* hexagonal CuO (copper monoxide) (P6_3mc): PBEsol N(E) within ~0.4 eV of EF 1.031 states/eV per atom
* trigonal Ta2Mo2SSe7 (P3m1): rVV10 N(E) within ~0.4 eV of EF 0.365 states/eV per atom